First-principles data

Within r2SCAN+rVV10, wz-BeO with a cation-site Zn concentration of 33.3% (stress-free, one quasi-random Be32Zn16O48 cell) is found to have a density (ρ) of 4.396 g/cm³, an effective polar optical phonon frequency in the plane normal to c of 567 cm-1 and an effective IR-active phonon frequency for E ∥ c of 543 cm-1.